Simulation summary

Formula & Space group & Method & Daylight through a 10 nm film [%] \\
\hline
BiPtBa & Imma & r2SCAN+rVV10 & 36 \\
Mg$_{2}$SbN & P6$_{3}$/mmc & r2SCAN & 41 \\
AcThTe6 & Amm2 & r2SCAN+rVV10 & 53 \\
Au$_{2}$F & C2 & r2SCAN & 50 \\